monoclinic ZrO$_2$, Nb-Si pair (NbZr–SiZr), charge -1, spin 1, about C1 symmetry, nucleus: Zr with 7 O at 2.07 to 2.26 Å, 3.45 Å from the atom with the most spin by HSE06 hybrid DFT (remark: hardly checked against measurements for such a metal; the isotropic part is numerically unsure by about 3 MHz; the isotropic part lacks core polarization) => isotropic ⁹¹Zr HFCC -3.75 MHz
ZrHfO$_4$ [Pc], Al-Si pair (AlHf–SiHf), polar orthorhombic phase, Hf and Zr in alternate (001) planes, charge 0, spin 1/2, about C1 symmetry, nucleus: Zr with 7 O at 2.02 to 2.37 Å, 2.15 Å from the atom with the most spin by DD-PBE0 on HSE06 geometries (remark: a lower, rearranged state exists; the isotropic part is numerically unsure by about 3 MHz; the isotropic part lacks core polarization) => isotropic ⁹¹Zr HFCC 6.57 MHz
wurtzite AlN, C-Zr pair (CN–ZrAl), charge -1, spin 1/2, about Cs symmetry, nucleus: Zr with 4 N at 2.09 to 2.78 Å and 1 C at 2.14 Å, part of the defect and with the most spin by PBEsol on HSE06 geometries (remark: hardly checked against measurements for such a metal; much of the isotropic part may be the PAW potential's error; the isotropic part is numerically unsure by about 3 MHz; the orbital term is left out, and may be large; the isotropic part lacks core polarization) => isotropic ⁹¹Zr HFCC 30.9 MHz
cubic Y$_2$O$_3$, Zr-Zr pair (ZrY–ZrY), charge -1, spin 1/2, on the Y site with 6 O at a mean 2.28 Å and the Y site with 6 O at a mean 2.28 Å, about C1 symmetry, nucleus: Zr with 6 O at 2.10 to 2.81 Å, part of the defect, 3.49 Å from the atom with the most spin by HSE06 hybrid DFT (remark: hardly checked against measurements for such a metal; much of the isotropic part may be the PAW potential's error; the isotropic part is numerically unsure by about 3 MHz; the orbital term is left out, and may be large; the isotropic part lacks core polarization) => isotropic ⁹¹Zr HFCC -2.63 MHz
polar orthorhombic HfO$_2$ [Pca2$_1$], Y-Zr pair (YHf–ZrHf), charge +1, spin 1, about C1 symmetry, nucleus: Zr with 7 O at 2.03 to 2.26 Å, part of the defect, 4.37 Å from the atom with the most spin by HSE06 hybrid DFT (remark: the isotropic part is numerically unsure by about 3 MHz; the electron may be partly the host's own; the isotropic part lacks core polarization) => isotropic ⁹¹Zr HFCC -0.06 MHz
alpha-Al2O3 [R-3c], Mg on Al's site next to Zr on Al's site, charge -1, spin 1/2, about C1 symmetry, nucleus: Zr with 6 O at 1.97 to 2.21 Å, part of the defect and with the most spin by PBEsol on HSE06 geometries (remark: hardly checked against measurements for such a metal; much of the isotropic part may be the PAW potential's error; the isotropic part is numerically unsure by about 3 MHz; the orbital term is left out, and may be large; the isotropic part lacks core polarization) => isotropic ⁹¹Zr HFCC 104 MHz
low quartz (SiO$_2$), Zr-Cu pair (Zr$_\text{Si}$–Cu$_\text{i}$), charge 0, spin 1/2, about C1 symmetry, nucleus: Zr with 4 O at 1.93 to 2.00 Å and 1 Cu at 2.61 Å, part of the defect, 2.61 Å from the atom with the most spin by HSE06 hybrid DFT (remark: hardly checked against measurements for such a metal; this charge is never the stable one; the isotropic part is numerically unsure by about 3 MHz; the isotropic part lacks core polarization) => isotropic ⁹¹Zr HFCC -168 MHz
zircon-type ZrSiO$_4$, P-vacancy pair (PSi–VZr), charge 0, spin 1/2, about C1 symmetry, nucleus: Zr with 8 O at 1.97 to 2.38 Å, 2.38 Å from the atom with the most spin by PBEsol on HSE06 geometries (remark: this charge is never the stable one; the isotropic part is numerically unsure by about 3 MHz; the isotropic part lacks core polarization) => isotropic ⁹¹Zr HFCC 7.43 MHz